Calculated properties

Task: estimate the DFT-HSE06 result for Te substituting for P (Te_P) in RuPSe (space group P2₁/c) (Te doping level: 8.33%).
Answer: calculated widest gap near the Fermi level 0.535 eV and calculated gap between filled and empty levels 0.000 eV

Task: estimate the SCAN+rVV10 result for a neutral P vacancy defect (Vac_P) (site 3 of 4) in In₅AlP₆ (space group Pmm2) (24 atoms per supercell, pure elements as reference) (remark: doubtful: it includes the strain energy of another functional's geometry).
Answer: defect formation energy 2.77 eV

Q: What does DFT-PBEsol give for orthorhombic perovskite YbVO₃(001) (7.8 Å thick film)?
A: The work function is 3.63 eV.

Q: What does PBEsol+D3 give for Au substituting for Cu in chalcopyrite CuInSe2 (space group I-42d) (1 in 8)?
A: The substitution energy is 0.79 eV.